First-principles data

RbEuZrF7 (Cmcm) / r2SCAN / electrons per atom (filled shells, Zr 4d) 1.5 / band centre from the valence band top (filled shells, Zr 4d) -9.10 eV / electrons per atom (filled shells, F 2p) 5.6 / band centre from the valence band top (filled shells, F 2p) -8.00 eV
Hf₄Ru₅Al (P4/mmm) / r2SCAN / electrons per atom (filled shells, Hf 5d) 2.8 / band centre from the Fermi level (filled shells, Hf 5d) -2.84 eV / electrons per atom (filled shells, Ru 4d) 7.4 / band centre from the Fermi level (filled shells, Ru 4d) -2.51 eV / electrons per atom (filled shells, Al 3p) 2.1 / band centre from the Fermi level (filled shells, Al 3p) -3.46 eV
Cs₂AgNbS₄ (Fddd) / r²SCAN+rVV10 / electrons per atom (filled shells, Cs 5p) 6.0 / band centre from the valence band top (filled shells, Cs 5p) -7.69 eV / electrons per atom (filled shells, Ag 4d) 9.8 / band centre from the valence band top (filled shells, Ag 4d) -3.39 eV / electrons per atom (filled shells, Nb 4d) 4.0 / electrons per atom (filled shells, S 3p) 4.8
La3Mg3TlIn2 (P-62m) / r2SCAN / electrons per atom (filled shells, La 5d) 2.2 / band centre from the Fermi level (filled shells, La 5d) -1.66 eV / electrons per atom (filled shells, La 4f) 0.1 / band centre from the Fermi level (filled shells, La 4f) -1.03 eV / electrons per atom (filled shells, Tl 6s) 1.5 / band centre from the Fermi level (filled shells, Tl 6s) -7.19 eV
LaTiTaIr₂ (I4̄m2) / r2SCAN / electrons per atom (filled shells, Ta 5d) 3.9 / band centre from the Fermi level (filled shells, Ta 5d) -2.78 eV / electrons per atom (filled shells, Ir 5d) 7.9 / band centre from the Fermi level (filled shells, Ir 5d) -3.48 eV
Ni₂Pt₆B (Fm3̄m) / r2SCAN / electrons per atom (filled shells, Ni 3d) 8.6 / band centre from the Fermi level (filled shells, Ni 3d) -2.06 eV / electrons per atom (filled shells, Pt 5d) 9.0 / band centre from the Fermi level (filled shells, Pt 5d) -3.48 eV / electrons per atom (filled shells, B 2p) 2.6 / band centre from the Fermi level (filled shells, B 2p) -6.14 eV
Na4MgIn3 (P-4m2) / r2SCAN / electrons per atom (filled shells, In 5s) 1.4 / band centre from the Fermi level (filled shells, In 5s) -5.33 eV / electrons per atom (filled shells, In 5p) 2.7 / band centre from the Fermi level (filled shells, In 5p) -1.80 eV
Th₂Pd (I4/mcm) / r2SCAN / electrons per atom (filled shells, Th 6d) 2.9 / band centre from the Fermi level (filled shells, Th 6d) -1.65 eV / electrons per atom (filled shells, Th 5f) 0.4 / band centre from the Fermi level (filled shells, Th 5f) -1.39 eV / electrons per atom (filled shells, Pd 4d) 9.1 / band centre from the Fermi level (filled shells, Pd 4d) -3.75 eV
VFe₄Ir (C2/m) / r2SCAN / electrons per atom (filled shells, V 3d) 3.9 / band centre from the Fermi level (filled shells, V 3d) -2.49 eV / electrons per atom (filled shells, Fe 3d) 6.7 / band centre from the Fermi level (filled shells, Fe 3d) -3.06 eV / electrons per atom (filled shells, Ir 5d) 8.1 / band centre from the Fermi level (filled shells, Ir 5d) -3.66 eV
CuCdPtO₄ (Imma) / r²SCAN+U / electrons per atom (filled shells, Cu 3d) 9.2 / band centre from the valence band top (filled shells, Cu 3d) -3.55 eV / electrons per atom (filled shells, Cd 4d) 9.9 / band centre from the valence band top (filled shells, Cd 4d) -7.50 eV / electrons per atom (filled shells, Pt 5d) 7.6 / band centre from the valence band top (filled shells, Pt 5d) -3.68 eV
Er₂V₂O₇ (Fd3̄m) / r²SCAN+U / electrons per atom (filled shells, Er 5d) 1.1 / band centre from the valence band top (filled shells, Er 5d) -4.25 eV / electrons per atom (filled shells, V 3d) 2.9 / band centre from the valence band top (filled shells, V 3d) -3.44 eV / electrons per atom (filled shells, O 2p) 4.9 / band centre from the valence band top (filled shells, O 2p) -3.56 eV
Sc₃AlO (P6₃/mmc) / r2SCAN / electrons per atom (filled shells, Sc 3d) 1.8 / band centre from the Fermi level (filled shells, Sc 3d) -2.00 eV / electrons per atom (filled shells, Al 3p) 2.8 / band centre from the Fermi level (filled shells, Al 3p) -2.04 eV / electrons per atom (filled shells, O 2p) 4.9 / band centre from the Fermi level (filled shells, O 2p) -6.62 eV
TmPdSn (Pnma) / r2SCAN / electrons per atom (filled shells, Sn 5p) 3.0 / band centre from the Fermi level (filled shells, Sn 5p) -2.81 eV
Cs2Li4BiSb (Pmm2) / r²SCAN+rVV10 / electrons per atom (filled shells, Sb 5s) 1.7 / band centre from the valence band top (filled shells, Sb 5s) -8.13 eV / electrons per atom (filled shells, Sb 5p) 4.9 / band centre from the valence band top (filled shells, Sb 5p) -1.27 eV
Ba₄Bi₂O₉ (P1̄) / r2SCAN / electrons per atom (filled shells, O 2p) 5.2 / band centre from the valence band top (filled shells, O 2p) -1.36 eV
Y₅Al₂Bi₂ (Cmce) / r²SCAN+rVV10 / electrons per atom (filled shells, Bi 6p) 3.8 / band centre from the Fermi level (filled shells, Bi 6p) -2.70 eV
Mn₆NiGaN₂ (Fm3̄m) / r2SCAN / electrons per atom (filled shells, Ga 4p) 2.9 / band centre from the Fermi level (filled shells, Ga 4p) -3.39 eV / electrons per atom (filled shells, N 2p) 4.4 / band centre from the Fermi level (filled shells, N 2p) -6.36 eV
Ba6Y3Cu6Co3O22 (P2/m) / r²SCAN+U / electrons per atom (filled shells, Co 3d) 6.9 / band centre from the Fermi level (filled shells, Co 3d) -4.51 eV / electrons per atom (filled shells, O 2p) 5.1 / band centre from the Fermi level (filled shells, O 2p) -2.54 eV
BiSn₂Cl₇ (C2/c) / r²SCAN+rVV10 / electrons per atom (filled shells, Cl 3p) 5.4 / band centre from the valence band top (filled shells, Cl 3p) -2.08 eV
Ba₂LaIrO₆ (Fm3̄m) / r2SCAN / electrons per atom (filled shells, Ba 5p) 5.9 / band centre from the Fermi level (filled shells, Ba 5p) -12.79 eV / electrons per atom (filled shells, La 5d) 1.4 / band centre from the Fermi level (filled shells, La 5d) -3.82 eV / electrons per atom (filled shells, La 4f) 0.3 / band centre from the Fermi level (filled shells, La 4f) -3.02 eV
C₇H₄BrN₃O₂ (P2₁/c) / r²SCAN+rVV10 / electrons per atom (filled shells, C 2p) 2.4 / band centre from the valence band top (filled shells, C 2p) -5.48 eV / electrons per atom (filled shells, H 1s) 0.5 / band centre from the valence band top (filled shells, H 1s) -7.11 eV / electrons per atom (filled shells, O 2p) 4.4 / band centre from the valence band top (filled shells, O 2p) -3.91 eV
C₁₀H₁₀AgClN₄O₄S (P2₁2₁2) / r²SCAN+rVV10 / electrons per atom (filled shells, Ag 4d) 9.9 / band centre from the valence band top (filled shells, Ag 4d) -1.46 eV / electrons per atom (filled shells, C 2p) 2.6 / band centre from the valence band top (filled shells, C 2p) -5.54 eV / electrons per atom (filled shells, O 2p) 4.7 / band centre from the valence band top (filled shells, O 2p) -3.46 eV
Sc7Sn3N2 (I4/mmm) / r2SCAN / electrons per atom (filled shells, N 2p) 4.2 / band centre from the Fermi level (filled shells, N 2p) -4.71 eV
Y5PdIn2 (Pbam) / r2SCAN / electrons per atom (filled shells, In 5p) 2.6 / band centre from the Fermi level (filled shells, In 5p) -1.58 eV